| crystal | symmetry | functional | result |
|---|---|---|---|
| RbCeCoSe3 | Cmcm | r2SCAN+rVV10 | net magnetic moment μ 0.00 Bohr magnetons per atom |
| Rh5Pd | P4/mmm | r²SCAN | distance between nearest rhodium atoms 2.66 Å; distance between nearest palladium atoms 2.70 Å |
| CoP4O12 | P-1 | r2SCAN+U | cell volume per atom 12.2 Å^3/atom |
| GdBiCuO4 | I4mm | r2SCAN+U+rVV10 | occupation n_6p per Bi atom 1.4; bismuth 6p band centre (filled states only, valence band top at zero) -3.78 eV; occupation n_3d per Cu atom 9.2; copper 3d band centre (filled states only, valence band top at zero) -3.95 eV; occupation n_2p per O atom 5.0; oxygen 2p band centre (filled states only, valence band top at zero) -2.50 eV |